Simulation summary

At the HISS level, an O vacancy near the interface of amorphous Al2O3 on β-Ga2O3(-201) (0.7 Å into the amorphous Al2O3 from interface 2, at a site bonded to 2 Al + 2 Ga) (remark: one site in one model; a metastable level in HSE06; a lower structure may be missing; the same calculation in HSE06 missed its lab check) shows an ε(+2/+1) − E_VBM(β-Ga2O3) of 4.67 eV.